{"formula": "GeIrTe", "sg": "P213", "xc": "r2SCAN+rVV10", "average volume per atom [Å³ per atom]": 20}
{"formula": "monoclinic Cu2GeS3", "sg": "Cc", "xc": "r2SCAN", "a-axis lattice thermal conductivity at 300 K (r2SCAN, phonon BTE) [W m-1 K-1]": 6.18, "component of the lattice thermal conductivity tensor along b at 300 K (DFT-r2SCAN, BTE) [W m-1 K-1]": 5.95, "κ_L,c(300 K) from DFT (r2SCAN) + phonon BTE [W m-1 K-1]": 6.14, "phonon MFP at 50% of cumulative κ_L at 300 K from the Boltzmann transport equation with r2SCAN [nm]": 136.5, "mean κ_lat at 300 K with no phonon–isotope scattering (r2SCAN phonon BTE) [W m-1 K-1]": 6.05, "four-phonon scattering fraction for heat-carrying modes at 300 K from the Boltzmann transport equation with r2SCAN [%]": 13.0, "measured": "thermal conductivity 1.2 W/(m K) (polycrystal, 298 K)"}
{"formula": "LaPdSi3", "sg": "I4mm", "xc": "isotropic Eliashberg theory in PBEsol", "T_c (isotropic Migdal–Eliashberg) [K]": 0.3, "measured": "superconducting temperature 2.6 K (BaNiSn3 type)"}
{"formula": "LaLu2Si6N11", "sg": "P4bm, No. 100", "xc": "r2SCAN", "mass density [g/cc]": 5.54, "energy above the convex hull of competing phases [meV/atom]": 49, "cohesive energy [eV per atom]": 6.14}
{"formula": "α-hafnium tungstate", "xc": "r2SCAN", "calculated E_gap [eV]": 4.4}
{"formula": "ZnGe5As2 (001)", "sg": "P-4m2, No. 115", "xc": "r2SCAN", "surface energy σ [J m⁻²]": 0.6}
{"formula": "KCuAlO3", "sg": "Pmma", "xc": "r2SCAN+U", "max. atomic moment [μB]": 0.68, "net magnetization [T]": 0.00, "energy advantage of parallel spin alignment over the best alternative arrangement [meV per magnetic atom]": -6}
{"formula": "Bi2GeO5", "sg": "Cmc2_1, No. 36", "xc": "HSE06 with spin-orbit coupling", "E_g (HSE06+SOC) [eV]": 3.59, "HSE06 spin-splitting energy ΔE at the VBM [meV]": 0.000, "linear-in-k spin-splitting parameter of the valence band edge from HSE06 [eV Å]": 0.11, "proportion of Rashba-type spin texture at the VB edge calculated with HSE06 [%]": 73, "HSE06 VB-edge uniaxial spin fraction [%]": 94, "overall weight of one spin axis in the VB-edge spin texture with the HSE06 hybrid functional [%]": 94, "measured": "Bi2GeO5 (orthorhombic, Cmc21): optical gap 3.35 eV (powder, nanostructure, from absorption edge near 370 nm, nanosheet microflowers, UV-vis diffuse reflectance)"}
{"formula": "HgNiO2", "sg": "R-3m, No. 166", "xc": "r2SCAN+U", "average volume per atom [Å³ per atom]": 13}
{"formula": "beryllium silicate", "sg": "Pc, No. 7", "xc": "r2SCAN, quasi-harmonic to first order", "α_V/3 at 300 K (r2SCAN) [ppm/K]": 3.9, "mean linear CTE (300–1000 K, r2SCAN) [ppm/K]": 6.5, "r2SCAN Grüneisen parameter γ at 300 K": 0.64, "r2SCAN thermal pressure coefficient at 300 K [MPa/K]": 1.65, "measured": "Be2SiO4 (phenacite, R-3): linear thermal expansion coefficient 6.36 10⁻⁶/K (298 to 1273 K), Grüneisen parameter 1.02 (high-temperature limit, thermal expansion)"}
{"formula": "RbAuH3 (101)", "sg": "I4/mmm, No. 139", "xc": "r2SCAN+rVV10", "surface energy σ [J m⁻²]": 0.4}
{"formula": "Ba2CaBi2", "sg": "Pnma, No. 62", "case": "temperature: 300", "xc": "r2SCAN+rVV10", "κ_L,c(300 K) from DFT (r2SCAN) + phonon BTE [W m-1 K-1]": 0.44}
{"formula": "Ti2WB4", "sg": "Imm2", "xc": "r2SCAN", "total magnetic moment per atom [Bohr magnetons per atom]": 0.0}
{"formula": "V2Mo2O11", "sg": "Pmn2_1, No. 31", "xc": "r2SCAN+U", "electronic contribution to the dielectric constant": 5.32, "lowest optical phonon frequency [cm-1]": 42, "highest phonon frequency at Γ with the non-analytical term correction [cm-1]": 1071, "refractive index for light polarised along the slowest principal axis": 2.57, "maximum principal-axis Born charge Z* for Mo [e]": 10.43}
{"formula": "L21 Co2FeGa (110)", "xc": "r2SCAN", "work function Φ [eV]": 4.7}
{"formula": "TiPtSi", "sg": "F-43m", "case": "temperature: 300", "xc": "Boltzmann equation in r2SCAN", "average lattice thermal conductivity at 300 K (r2SCAN) [W m-1 K-1]": 28.9, "smallest eigenvalue of the κ_L tensor at 300 K (r2SCAN-BTE) [W m-1 K-1]": 28.94, "lattice thermal conductivity anisotropy ratio κ_max/κ_min at 300 K (BTE, r2SCAN)": 1.00, "⟨Γ/ω⟩ (phonon BTE, r2SCAN, 300 K) [%]": 0.41, "fraction of the phonon thermal conductivity carried by interband tunneling at 300 K (r2SCAN BTE) [%]": 0.81}